According to r2SCAN+rVV10, Ba3Zr2O9 [Immm, #71] has a theoretical density of 6.02 g/cm3 and a cohesive energy of 6.18 eV per atom.